Simulation summary

InGaZnO4 (amorphous), O atom (bonded to 1 In and 2 Ga at 1.83 to 2.24 Å), no defects, quench #1
functional: r²SCAN
remark: such values missed their lab check; a learned potential made the glass
NQCC C_Q for ¹⁷O: 5.63 MHz
asymmetry parameter of the nuclear quadrupole interaction: 0.26